Simulation summary

amorphous SiO2 surface with an OH density of 4.1 nm⁻², reaction O-H* + O-Cu(hfac)* → (O)2Cu* + Hhfac (later ligand exchange; following O-H* + Cu(hfac)2 → O-Cu(hfac)* + Hhfac; the grafted Cu is bonded to one O and one OH of the surface), surface supercell of 1.45 nm² by r²SCAN+rVV10 (remark: may be largely strain; one patch of a glass that a learned potential made) -> new Cu-O bond length in the product 1.82 Å